First-principles data

Formula  Space group  System  Method  Remark  Result  lab value
Ru<sub>3</sub>Y<sub>5</sub>  P6<sub>3</sub>/mcm  -  DFT (r2SCAN)  -  density 6.70 g/cm³; energy above competing phases 36 meV/atom; cohesive energy 5.23 eV/atom; states at Fermi level 0.66 per eV per atom  -
stibioclaudetite (SbAsO<sub>3</sub>)  -  (010) slab  HSE06, as a correction to r2SCAN+rVV10  -  ionisation energy by HSE06 6.22 eV; electron affinity by HSE06 at the most stable face 1.76 eV  -
HfGeO4  I41/a  -  HSEsol  -  theoretical least direct gap 6.43 eV; density 8.65 g/cm³; energy above competing phases -17 meV/atom  -
Hf<sub>8</sub>O<sub>13</sub>Se<sub>3</sub>  P1  -  DFT (r2SCAN)  -  volume 13 Å³/atom  -
TiZn16Ge7Si8As32  P-4  -  r2SCANh  -  net magnetic moment 0.0 μB/atom  -
(10-14) ZrScC<sub>2</sub> surface  R-3m  slab: large  DFT (r2SCAN)  -  adsorption energy of H by r2SCAN -1.47 eV  -
(100) Sr<sub>5</sub>N<sub>3</sub> surface  C2/m  -  the study of adsorption in HSE06+D4 (starting from r2SCAN+rVV10's structures)  -  adsorption energy of H by HSE06+D4 -1.54 eV  -
β-Sr<sub>2</sub>SiO<sub>4</sub>  -  -  DFT (r2SCAN)  -  volume 14 Å³/atom  -
ScLa<sub>3</sub>S  P4/nmm  -  r2SCAN+rVV10  -  bulk modulus 43 GPa  -
W<sub>2</sub>TaB<sub>2</sub>  P4/mbm  -  DFT (r2SCAN)  -  net magnetic moment 0.0 μB/atom  -
NbLi<sub>3</sub>Se<sub>4</sub>  Pna2<sub>1</sub>  -  r2SCAN+rVV10  -  net magnetic moment 0.0 μB/atom  -
monoclinic ZrO<sub>2</sub>  -  -  DFT (r2SCAN)  -  density 5.78 g/cm³; energy above competing phases -364 meV/atom; cohesive energy 7.53 eV/atom  density = 5.82 g/cm³ (baddeleyite, mineral), cohesive energy = 7.59 eV per atom (atomization enthalpy at 298 K, from measured heats, thermochemical cycle)
(210) ordered Mg<sub>0.75</sub>Cd<sub>0.25</sub>O surface  Pmn2<sub>1</sub>  -  DFT (r2SCAN)  -  surface energy 1.3 J/m2  -
Ir<sub>8</sub>Ta<sub>5</sub>Ti<sub>3</sub>Li<sub>3</sub>Si<sub>8</sub>  Pmm2  -  DFT (r2SCAN)  -  formation energy -0.9 eV/atom  -
Ti<sub>4</sub>ZrScZn<sub>12</sub>O<sub>7</sub>N<sub>11</sub>  Pm  -  hybrid DFT (HSE06)  -  net magnetic moment 0.0 μB/atom  -
Pt<sub>3</sub>RhSb<sub>4</sub>  P-3m1  slab: large  RPBE  +0.17 eV on another face  adsorption energy of H less that of S by RPBE -0.09 eV  -
TlNi<sub>2</sub>GeO<sub>7</sub>As  R-3  -  r2SCAN+U+rVV10  -  largest atomic moment 1.72 μB; magnetisation 0.00 T; lead of parallel spins over the best other order -2 meV per magnetic atom  -
V2W  Cmme  -  DFT (r2SCAN)  -  bulk modulus 231 GPa  -
Be<sub>7</sub>C<sub>2</sub>N<sub>2</sub>  Fd-3m  -  G0W0@r2SCAN  -  theoretical least direct gap by G0W0 with spin-orbit coupling 2.78 eV; theoretical excess of the least direct gap over the band gap by G0W0 with spin-orbit coupling 0.00 eV  -
A15 Mo3Al  Pm-3n  (110) surface  DFT-PBEsol  -  surface energy 3.2 J/m2  -
Cs4Ta2Ni3Zn2As7  P1  -  r2SCAN+rVV10  -  largest atomic moment 0.56 μB; magnetisation 0.00 T; size of the spin polarisation at Fermi level 0.00 %; lead of parallel spins over the best other order -21 meV per magnetic atom  -
(100) WTi<sub>4</sub>O<sub>11</sub> surface  P2<sub>1</sub>/m  -  HSE06, as a correction to r2SCAN+rVV10  -  ionisation energy by HSE06 9.89 eV; electron affinity by HSE06 7.07 eV  -
Co<sub>2</sub>LaLiO<sub>5</sub>  P2<sub>1</sub>/m  -  DFT (r2SCAN)  -  theoretical least direct gap 1.84 eV  -
InMgBaLiSe<sub>4</sub>  I-4  -  DFT (r2SCAN)  -  binding energy of a hydrogen-like donor 40.4 meV; orbital radius of a hydrogen-like donor 17.4 Å; static permittivity that screens a point charge 10.3  -
SnIn<sub>2</sub>CdAs<sub>4</sub>  I-42m  -  r2SCAN+rVV10  -  formation energy -0.3 eV/atom  -
(010) orthorhombic SnSrO<sub>3</sub> surface  Pnma  -  DFT (r2SCAN)  -  surface energy 1.4 J/m2  -
Ga<sub>2</sub>Hg<sub>3</sub>S<sub>6</sub>  P2<sub>1</sub>  -  DFT (r2SCAN)  -  volume 24 Å³/atom  -
YCoAl  Pnma  -  DFT (r2SCAN)  -  density 5.39 g/cm³; energy above competing phases 39 meV/atom; cohesive energy 4.49 eV/atom; states at Fermi level 0.42 per eV per atom  -
InAgLu<sub>22</sub>Ba<sub>12</sub>O<sub>48</sub>  P1  -  DFT (r2SCAN)  -  net magnetic moment 0.0 μB/atom  -
Ta<sub>4</sub>PdS<sub>8</sub>  P6<sub>3</sub>/mmc  -  DFT (r2SCAN)  -  volume 19 Å³/atom  -
TiCd<sub>4</sub>O<sub>2</sub>F<sub>8</sub>  P4/nmm  -  HSE06+D3  -  volume 13 Å³/atom  -
ZnPbK<sub>2</sub>O<sub>4</sub>  Pc  element: O  DFT (r2SCAN)  -  energy of a vacancy of O in a face 0.85 eV  -